Simulation summary

Compound, Symmetry, Method, Theoretical smallest direct gap [eV], measured
chalcopyrite zinc silicon diphosphide, "I-42d, #122", r2SCAN50, 4.101, "smallest direct gap = 2.98 eV (chalcopyrite, A transition, pseudodirect material)"